Calculated properties

ωB97M-V//ωB97X-D3(BJ) gives the gas-phase addition WO2Cl2 + SiH3N(CH3)2 → WO(N(CH3)2)(SiH3O)Cl2 a quantum tunnelling correction factor at 100 °C from the Eckart model for the highest transition state of 1, a quantum tunnelling correction factor at 200 °C from the Eckart model for the highest transition state of 1, a quantum tunnelling correction factor at 300 °C from the Eckart model for the highest transition state of 1 and a quantum tunnelling correction factor at 400 °C from the Eckart model for the highest transition state of 1.